DFT results

LDA predicts that polar orthorhombic (Pca21) Hf0.5Zr0.5O2 with Al on 3.12% of the cation sites, Gd on 3.12% of the cation sites and compensating vacancies on 1.56% of the O sites (stress-free, one quasi-random Hf15Zr15AlGdO63 cell, uniform polarization reversal through the tetragonal structure) (remark: the same calculation in r2SCAN+rVV10 missed its lab check; real films switch at far lower fields) has an ideal coercive field from the steepest point of the switching energy profile, forward of 8.9 MV/cm and an intrinsic coercive field from the maximum slope of the switching path, backward of 8.7 MV/cm.

HSE06 predicts that a Mg(Ge) center in alpha-quartz GeO2 (space group P3121) (N↑ − N↓ equivalent to 0 μB at q = 0 and 1 μB at q = -1, higher-lying local minimum at q = 0) (remark: it has rearranged away from the named sites; a lower electronic state was found; one vibration describes it poorly; such barriers missed their lab check, and real ones can be far lower) has a hole capture barrier E_b (classical, CCD, initial charge state q = -1) of 0.00 eV.

rev-vdW-DF2 gives CH3CHCH2N(CH3)CH3 on the Ni/Si-terminated NiSi(010) surface (b < a < c setting) a Bader charge on the adsorbate (net) of -0.69 e, a Δφ on adsorption at 1.16 nm² per adsorbate of -1.24 eV and a top harmonic vibrational frequency of the adsorbed species of 3029 cm⁻¹.

LAK on r2SCAN geometries gives an O atom (bonded to 3 Ga; 2.54 Å from the defect) at an O vacancy (charge 0; the missing O was bonded to 4 Ga; nearest metals Ga at 2.0 Å, Ga at 2.1 Å, Ga at 2.3 Å, Ga at 2.3 Å and Ga at 3.1 Å) in amorphous form of Ga2O3 (remark: such values missed their lab check; a learned potential made the glass) a ¹⁷O NMR quadrupolar coupling parameter C_Q of 3.86 MHz.